Simulation summary

| formula | system | theory | remark | Arrhenius activation energy of desorption of the gaseous product (250 °C) [eV] | log10 of the rate constant of desorption of the gaseous product in s⁻¹ (250 °C) |
|---|---|---|---|---|---|
| amorphous SiO2 with 4.1 OH per nm² | reaction O-H* + InMe3 → O-InMe2* + CH4 (InMe3 = trimethylindium), 1.45 nm² cell, gas at 10 Pa | transition-state theory on ωB97M-V//r2SCAN+rVV10 | not checked against measurements; one patch of a glass that a learned potential made; the slab has a lower form | 0.07 | 12.5 |
| amorphous HfO$_2$ with 6.7 OH/nm² | reaction O-H* + HfCl4 → O-HfCl3* + HCl at a full inhibitor layer of butanethiol (bound by BuSH + OH* → C4H9S* + H2O; 3.3 per nm²), less one molecule per cell,, 10 Pa gas pressure, 1.19 nm² cell | transition-state theory on ωB97M-V//r2SCAN+rVV10 | not checked against measurements; one patch of a glass that a learned potential made; the separated products may be too high; with estimated vibrations | 0.51 | 9.4 |